Calculated properties

Within binary-encounter-Bethe (BEB) theory on G0W0 levels//ωB97X-D3(BJ), gaseous SiHFI2 (name: fluorodiiodosilane) (remark: this method missed its lab check) is found to have a maximum total electron-impact ionization cross section of 14.5 Å².
the aqueous cleavage of the Ti-O bond of Ti(OH)3-OTi(OH)3 (a cluster model of TiO2) by H2SO4 (3 further explicit waters, etchant at 1 mol/L, its parts already together, a path on which the metal first binds the new group) was studied in LC-ωPBE-D3(BJ)/SMD//B3LYP-D4 (remark: this method missed its lab check; no saddle was found, so a constrained structure stands in for it; includes the metal's uptake of water; the metal may hold too few waters; forms with a further bridge, which can be much lower, were left out), where its first transition-state free energy referenced to the reactants at infinite separation (titanium–oxygen bond formation, 25 °C) equals -29.3 kJ mol⁻¹.
Within B2GP-PLYP-D3(BJ)//ωB97X-D3(BJ), the gas-phase dissociation Cu(dmae)2 → Cu(dmae) + dmae (dmae: 2-dimethylaminoethoxo) (remark: not checked against measurements) is found to have a bond dissociation energy D_0 of 3.27 eV.
Within r2SCAN ΔSCF on r2SCAN+rVV10 geometries, a surface O atom (bonded to 2 Zr, and to Ta of the adsorbate; 0.1 Å above the adsorbate-free surface's top heavy atom) beside intact adsorbed TaCl5 on clean (-111) face of ZrO2 in the monoclinic phase (at a coverage of 0.75/nm²) (remark: its lab check passed, but had no case like this) is found to have an O 1s core ionization energy (relative to the vacuum level of the surface with no adsorbate, calibrated using one experimental peak) of 535.78 eV, a XPS chemical shift of O 1s from the substrate component of 0.63 eV, an O 1s BE shift from the substrate line (initial-state part only) of 0.58 eV and an O 1s final-state shift vs. the substrate line of 0.05 eV.
Hf0.5Zr0.5O2 in the tetragonal P42/nmc structure with Sr replacing 6.25% of the cations, charge-balanced by vacancies on 3.12% of the O sites (film constrained in plane to the (001) net of the polar phase, biaxially strained by +2%, own lowest-energy orientation, alloy modeled by one Hf15Zr15Sr2O62 SQS) was studied in HSE06 on r2SCAN+rVV10 geometries (remark: the same calculation in r2SCAN+rVV10 missed its lab check; the tetragonal cell is distorted, and is tetragonal only on average), where its relative energy (polar Pca2_1 film = 0) equals -9.6 meV per formula unit.
the 2D heterojunction of monolayer MoS2 and polar α-In2Se3-structured monolayer Al2Se3 ((2×2)/(√3×√3)R30° supercell, polar layer strained to match, polarization pointing toward MoS2 on its tetrahedral side) was studied in optB86b-vdW (remark: not checked against measurements; sensitive to the choice of valence shells), where its binding energy between the layers equals 19.21 meV/Å² and its interlayer spacing d (between the facing atomic planes) equals 3.410 Å.
an added W atom in a-LaAlO3 (mean of per-cell minimum-energy sites) was studied in PBEsol on r2SCAN geometries (remark: not checked against measurements; a learned potential made the glass), where its (+6/+4) CTL above the VBM equals 1.77 eV, its (+4/+3) CTL above the VBM equals 2.25 eV, its (+3/+2) CTL above the VBM equals 2.69 eV and its (+2/0) CTL above the VBM equals 2.75 eV.
a perovskite SrTiO3/SrSnO3 (110) superlattice (period of 1 + 1 cation planes, relaxed to zero stress) was studied in r2SCAN+rVV10 (remark: not checked against measurements), where its energy of formation from the perovskites, 0.5 SrTiO3 + 0.5 SrSnO3 equals 53.1 meV per formula unit.
Within DD-r2SCAN, an indium-for-aluminum substitution in α-alumina in No. 167 (total spin moment of 1 μB in the +1 charge state and 0 μB in the 0 charge state) (remark: such values missed their lab check) is found to have an Eem for electron capture at q = +1 (vertical, if radiative) of 7.34 eV and a vertical hole photoionization energy of the defect in charge state +1 of 2.81 eV.
Within DD-PBE0 on HSE06 geometries, an iridium-for-germanium substitution in rutile germanium dioxide (charge 0, spin 1/2, about D2h symmetry, nucleus: Ge with 6 O at 1.88 to 1.91 Å, 3.44 Å from the atom with the most spin, mean of 4 alike) is found to have a ⁷³Ge quadrupolar coupling constant of 15.4 MHz and a Voronoi atomic spin population ρ of 0.000 electrons.
Within RPBE//r2SCAN+rVV10, the etch step *Ga + *NH2 + HCl(g) → *Ga-Cl + NH3(g) (HCl turning NH2 into NH3) on GaN(0001) with NH2 (θ = 0.75) and NH3 (θ = 0.25) coadsorbed on separate surface Ga atoms (simulation cell with a 1.05 nm² cross-section parallel to the surface) (remark: not checked against measurements; the polar slab has an unscreened field) is found to have an overall reaction energy at the most favorable site found, separated reactants to separated products of -1.27 eV and a reaction energy from the separated reactants to the adsorbed products, before desorption of -0.44 eV.
Within PBEsol on HSE06 geometries, a Si dangling bond (backed by two N and one O) with added Br (charge 0; 0.2 Å into the amorphous SiO2 from the interface; nearest its centre are Br at 1.1 Å, Si at 1.1 Å and N at 2.2 Å) in a stack of SiO2/Si3N4 stack (remark: atoms' shifts narrowly missed their lab check; one small model of the interface) is found to have a defect-induced initial-state ΔEB(N 1s) for one atom at a distance of 3.8 Å from the defect center of 0.09 eV, a defect-induced initial-state ΔEB(Si 2p) for one atom at a distance of 3.9 Å from the defect center of 0.04 eV, a defect-induced initial-state ΔEB(Si 2p) for one atom at a distance of 4.2 Å from the defect center of 0.02 eV, a defect-induced initial-state ΔEB(O 1s) for one atom at a distance of 4.2 Å from the defect center of 0.00 eV and a defect-induced initial-state ΔEB(O 1s) for one atom at a distance of 4.4 Å from the defect center of -0.01 eV.
A Ga atom (neighbours O at 1.82, 1.83 and 1.93 Å; H at 1.57 Å; nearest metal In at 3.13 Å; 1.57 Å from the defect) at an O vacancy holding one H (charge -1; as H on metal; the missing O was bonded to 1 In and 2 Ga; nearest metals Ga at 1.9 Å, Ga at 2.0 Å, In at 2.3 Å, In at 3.0 Å and Zn at 3.5 Å) in amorphous In-Ga-Zn-O (In:Ga:Zn = 2:1:1) was studied in HSE06 on r2SCAN geometries (remark: such values missed their lab check; a learned potential made the glass; it may ionize in a larger cell; metals trap two of the electrons, and in HSE06 such forms are almost never as stable as charge +1), where its ⁷¹Ga quadrupolar coupling constant C_Q equals 22.0 MHz and its electric field gradient asymmetry parameter equals 0.26.
A carbon interstitial in HfN (hafnium nitride) in No. 225 (another low-energy site, C kicks out an N and takes its site, C next to 1 N, host N displaced off lattice sites, 0.01 Å from the nearest ideal N site) was studied in DFT-r2SCAN (remark: rough, from a coarse k-mesh), where its V_rel equals 11.5 Å³.
Within DFT-HSE06, a missing indium atom complexed with a molybdenum-for-indium substitution in cubic indium oxide (In sites: CN = 6 to O, d_avg = 2.19 Å, and CN = 6 to O, d_avg = 2.19 Å, M = 0 μB (q = +2), 1 μB (q = +1), metastable at q = +1) (remark: one charge is never the lowest (negative U); such values missed their lab check) is found to have a Franck–Condon relaxation energy in charge state +2 after a vertical transition from charge state +1 of 1.02 eV, a Huang–Rhys factor on the q = +2 potential energy surface, starting from the q = +1 structure of 27, a 1D effective phonon energy ħΩ, charge +2, +2/+1 CCD of 34 meV and a 1D effective phonon energy ħΩ, charge +1, +2/+1 CCD of 33 meV.
Be/Zr co-substituted wurtzite GaN with cation-site fractions of 25% Be and 25% Zr (no applied stress, one quasirandom Ga24Be12Zr12N48 supercell, single-domain homogeneous reversal by way of the h-BN-type structure) was studied in HSE06 on r2SCAN+rVV10 geometries (remark: not checked against measurements), where its polarization reversal barrier equals 216.1 meV per formula unit.
Within B3LYP-D4/C-PCM with no outer waters, FeBr(H2O)5⁺ (aq) (quintet complex with an octahedral structure) is found to have a maximum harmonic frequency ω_max of 3832 cm^-1.
An ordered monolayer of the thiol C6H6S (R-SH → RS* + H*, R = phenyl, H* on a surface anion) on bare tetragonal SrTiO3(001), SrO-ended (3.3 molecules per nm², 1 per cell) was studied in r2SCAN+rVV10 on rev-vdW-DF2 geometries (remark: not checked against measurements), where its energy of reaction per attached molecule starting from the unfunctionalised substrate and the gas (negative if downhill) equals -1.90 eV.
Tin at a substitutional site complexed with selenium at a substitutional site in diamond cubic silicon in No. 227 (total spin moment of 0 μB in the +2 charge state and 1 μB in the +1 charge state) was studied in DD-r2SCAN (remark: other motions may carry the capture; such barriers missed their lab check, and real ones can be far lower), where its ΔEb for e⁻ capture (Marcus), initial charge state +2 equals 2.17 eV.
The reaction La-O + H2 → La-H + H-O of one molecule with one La-O bond in LaAlO3 glass (at one 2.79 Å bond picked for a low transition state, with the attacked La bonded to 6 O, and the leaving O to 4 La at angles of 87°, 127° and 130° to the bond, at the transition state) was studied in r2SCAN+rVV10 (remark: a learned potential made the glass; the attacked bond doesn't fully break), where its net atomic charge on the attacked La (Bader) equals 2.11 e, its Bader charge q(O) of the leaving atom equals -1.32 e, its net atomic charge of the molecule's attacking H from Bader analysis equals -0.41 e and its partial charge (Bader) on the transferred H equals 0.29 e.
a Ge dangling bond bonded to two Si atoms and one Ge atom near the interface between SiO2 and fully relaxed Si0.5Ge0.5(001) (1.4 Å into the Si0.5Ge0.5 from interface 1, total charge 0, reaction: Ge• + H2O → Ge-OH + H) was studied in LC-ωPBE + transition-state theory with a kT/h prefactor (remark: one path at one site in one model; the released atom ends up bonded, not free; not checked against measurements), where its log10 of the ZPE-corrected forward rate constant in s⁻¹ at 125 °C equals -6.1, its log10 of the ZPE-corrected forward rate constant in s⁻¹ at 400 °C equals 1.9, its log10 of the ZPE-corrected reverse rate constant in s⁻¹ at 125 °C equals 1.3 and its log10 of the ZPE-corrected reverse rate constant in s⁻¹ at 400 °C equals 6.3.
A bismuth-for-phosphorus substitution in B3 aluminum phosphide was studied in DFT-r2SCAN, where its Q_Bader(Bi), q = 0 equals -1.85 e.
the aqueous cleavage of the Ge-F bond of Ge(OH)3-F by HF2⁻ (3 further explicit waters, etchant at 1 mol/L, associative path) was studied in LC-ωPBE-D3(BJ)/SMD//B3LYP-D4 (remark: this method missed its lab check; the change with temperature is unreliable), where its log10 of the pseudo-first-order Eyring rate constant per bond in s⁻¹ at 80 °C and 1 mol/L etchant equals 7.6.
An ordered monolayer of the thiol C4H10S (R-SH → RS* + ½ H2, R = butyl) on bare Ti(0001) (4.49 molecules per nm², 1 per cell) was studied in BEEF-vdW on rev-vdW-DF2 geometries (remark: this kind of calculation missed its lab check; r2SCAN+rVV10's magnetism here may be an artefact; such changes were mostly too negative; without spin, though the layer may be magnetic), where its work function shift relative to the uncoated surface equals -1.83 eV.
Within binary-encounter-Bethe (BEB) theory on G0W0 levels//ωB97X-D3(BJ), gaseous BFBr (name: bromofluoroboron) (remark: not checked against measurements) is found to have a total cross section for ionization by electron impact at 10 eV of 0.0462 Å², a total cross section for ionization by electron impact at 12 eV of 0.222 Å², a total cross section for ionization by electron impact at 15 eV of 1.09 Å², a total cross section for ionization by electron impact at 20 eV of 2.57 Å², a total cross section for ionization by electron impact at 30 eV of 4.73 Å² and a total cross section for ionization by electron impact at 50 eV of 6.46 Å².
Within BEEF-vdW on rescaled rev-vdW-DF2 geometries, S absorbed interstitially just beneath the RuAl(110) surface with Al/Ru termination (S coverage of 1.3 atoms/nm², most favorable site at most 2.15 Å beneath the surface) (remark: the same calculation in rev-vdW-DF2 missed its lab check on pure metals; metastable, as a structure with a displaced host atom lies over 1 eV lower) is found to have a S incorporation energy referenced to gaseous H2S minus H2 (negative means exothermic) of 3.08 eV and a ΔE relative to on-surface S of 5.08 eV.
the cleavage of the Si–Ge bond by aqueous F⁻ in the Si(OH)2F-GeH3 cluster model of SiGe (associative attack at 1 molar etchant, with 3 more water molecules included explicitly) was studied in ωB97M-V/SMD//B3LYP-D4 (remark: this method missed its lab check), where its ΔG of the product complex vs. separated reactants (25 °C) equals -97.0 kJ mol⁻¹.
the reaction TiCpCl3* + H* → TiCpCl2* + HCl* on Al-terminated γ-TiAl(110) precovered with 6.6 H per nm² (1.37 nm² cell) was studied in rev-vdW-DF2 (remark: this method missed its lab check on clean surfaces' barriers; the layer has a lower arrangement that the search missed; the path's real top is probably higher; only an estimate, as no saddle converged; it binds differently on the clean surface; the clean surface's value is doubtful), where its ΔEa,app (covered − clean), with gas-phase reference states equals 0.09 eV.
Within ωB97M-V//r2SCAN+rVV10, the reaction H(g) + Cl* → HCl(g) (abstraction by a radical) at a surface C atom on otherwise H-terminated diamond(001)-(2×1) surface (next to an H-covered C atom, in-plane cell area 1.01 nm²) (remark: not checked against measurements) is found to have an E_ads before reaction (negative = bound) of 0.04 eV, a reaction energy after desorption of the gaseous product, relative to the separated reactants of -0.48 eV, a reaction energy from separated reactants to adsorbed products, before desorption of -0.67 eV and a desorption energy E_des (gaseous product) of 0.19 eV.
an additional nickel atom in an amorphous SiBCN matrix containing 8% hydrogen (total charge +1, EF halfway between the band edges, sample mean over cells with the metal at each cell's lowest-energy site) was studied in HSE06 on r2SCAN geometries (remark: not checked against measurements; the glass is a bond-switching model; the guest binds to a flaw of the glass in some cells; charge or spin leaves the guest in some cells; the glass settled further in some cells), where its solution energy relative to a free nickel atom equals -3.26 eV.
A C atom (in C4H10O3P; bonded to 2 H and 2 C; one of 2 alike) of reacted BuPO3H2 (split into C4H10O3P (on Ti) and H (on Ti)) on bare TiN(100) (coverage 0.56 per nm²) was studied in RPBE ΔSCF on r2SCAN+rVV10 geometries (remark: its lab check passed, but had no case like this; other products may be lower; the hole is probably overscreened in this small cell; a charge-transfer final state, so the main line may lie higher), where its C 1s binding energy (referenced to the Fermi level, calibrated to one measured line) equals 286.14 eV.
Within transition-state theory with Eckart tunneling on PBE0-D3(BJ)//ωB97X-D3(BJ), the protolytic elimination of HF from SiF2(OH)2 + H2O to form SiF(OH)3 in the gas phase (remark: the same calculation in ωB97M-V missed its lab check on rates) is found to have a log₁₀ of the second-order rate constant (cm³ molecule⁻¹ s⁻¹) in the infinite-pressure limit at 100 °C of -26.7, a log₁₀ of the second-order rate constant (cm³ molecule⁻¹ s⁻¹) in the infinite-pressure limit at 200 °C of -24.2, a log₁₀ of the second-order rate constant (cm³ molecule⁻¹ s⁻¹) in the infinite-pressure limit at 300 °C of -22.5 and a log₁₀ of the second-order rate constant (cm³ molecule⁻¹ s⁻¹) in the infinite-pressure limit at 400 °C of -21.3.